Calculated properties

3C-SiC (space group F-43m), C on Si's site next to C on Si's site, in its lowest form at each charge
functional: DD-r²SCAN
remark: not checked against measurements
relaxation volume for q = +1, E_F at the VBM: -15.5 Å^3
ΔV_rel (q = +1, E_F = E_C): -15.8 Å^3
biaxial strain coefficient of the defect formation energy ((001) plane, tensile positive), lowest value over all orientations, charge state +1, Fermi energy at the valence-band edge: 261 meV/%
max. slope of formation energy vs. (001) biaxial tensile strain across orientational variants of the defect, q = +1, E_F = VBM: 327 meV/%
rate of change of the formation energy with uniaxial-stress tensile strain along [110], q = +1, Fermi energy at the valence band edge, lowest value over orientations: 72 meV/%
maximum strain derivative of the defect formation energy over orientations, uniaxial tension along [110], charge state +1, Fermi level at the VBM: 225 meV/%